Simulation summary

Task: estimate the r2SCAN result for HfZr<sub>3</sub>O<sub>8</sub> (P422, No. 89) (remark: doubtful: the cell and its end members may not have kept one structure).
Answer: alloy formation enthalpy from the P4/nbm parent compounds ZrO<sub>2</sub> and HfO<sub>2</sub> 1.458 meV per atom